With r2SCAN ΔSCF on r2SCAN+rVV10 geometries, we obtain for a Cl atom (bonded to 3 Cu of the surface) of reacted SiHCl3 (split into Cl2HSi (on Cu) and Cl (on Cu)) on clean Cu(111) (coverage 1.14 per nm²) (remark: its lab check passed, but had no case like this; other products may be lower) a Cl 2p3/2 binding energy (referenced to the Fermi level, calibrated to one measured line) of 198.22 eV.